Co2AgCu2Al5 (Cm), neutral Cu interstitial, 30-atom cell, from the pure elements by PBEsol -> defect formation energy -0.1 eV
FeAg₂CuO₄ (P2/m), neutral copper vacancy, 32-atom cell, from the pure elements by r2SCAN -> defect formation energy 2.5 eV